First-principles data

With r2SCAN+U, we obtain for Ba4NpHf3O12 (Im-3m) a net magnetic moment μ of 0.0 μB/atom.
With DFT-r2SCAN, we obtain for Fe3Co (Cmcm) a density of electronic states at εF of 0.30 per eV per atom.
Calculations on Rh3La6P (P2_1/m, monoclinic) with DFT-r2SCAN yield a calculated energy band gap of 0.0 eV.
Calculations on GaInS3 (Cmc2_1, orthorhombic) with r2SCAN+rVV10 yield an electric field gradient Vzz at In of 2.69 ×10²¹ V/m², an asymmetry parameter of the electric field gradient at In of 0.72, an In NQCC (absolute value) of 50.2 MHz, a maximum indium nuclear quadrupole resonance (NQR) frequency of 8.00 MHz, an electric field gradient Vzz at Ga of 4.42 ×10²¹ V/m² and an asymmetry parameter of the electric field gradient at Ga of 0.55.
With r2SCAN+U, we obtain for Cr2FeBi3O12 (C2/c, monoclinic) an electric field gradient Vzz at Fe of -6.06 ×10²¹ V/m², an asymmetry parameter of the electric field gradient at Fe of 0.84, an electric field gradient Vzz at Cr of 2.28 ×10²¹ V/m², an asymmetry parameter of the electric field gradient at Cr of 0.57, a Cr NQCC (absolute value) of 8.26 MHz and a maximum chromium nuclear quadrupole resonance (NQR) frequency of 4.35 MHz.
With DFT-r2SCAN, we obtain for Zn2Pd3Ca3 (Cmcm, orthorhombic) an ε1 at 633 nm of -8.9 and an imaginary part of the relative permittivity at 633 nm of 11.
Calculations on C14H8O3 (P2_12_12, orthorhombic) with r2SCAN+rVV10 yield an average net Bader charge per C atom of 0.21 e, an average net Bader charge per H atom of 0.08 e and an average net Bader charge per O atom of -1.19 e.
Calculations on U2Na2O5F2 (I4/mmm, tetragonal) with r2SCAN+U yield a calculated energy band gap of 2.5 eV.
Calculations on SnVSb (Fddd, orthorhombic) with DFT-r2SCAN yield a size of the spin moment per vanadium atom with spin-orbit interaction included of 1.01 μ_B.
Calculations on VTaZrO6 (P4_2nm, tetragonal) with r2SCAN+U yield an electric field gradient Vzz at Zr of 6.91 ×10²¹ V/m², an asymmetry parameter of the electric field gradient at Zr of 0.04, a Zr NQCC (absolute value) of 29.4 MHz, a maximum zirconium nuclear quadrupole resonance (NQR) frequency of 8.82 MHz, an electric field gradient Vzz at Ta of 13.8 ×10²¹ V/m² and an asymmetry parameter of the electric field gradient at Ta of 0.84.
With r2SCAN+rVV10, we obtain for C7H14CuN4S2 (P21) an E_hull of 183 meV per atom, a cohesive energy Ec of 4.24 eV/atom and a theoretical density of 1.71 g/cm^3.
With DFT-r2SCAN, we obtain for YLa3 (C2/m, monoclinic) a lanthanum 5d density of states at the Fermi energy per eV per lanthanum atom of 1.13, a lanthanum 4f density of states at the Fermi energy per eV per lanthanum atom of 0.13 and an yttrium 4d density of states at the Fermi energy per eV per yttrium atom of 1.01.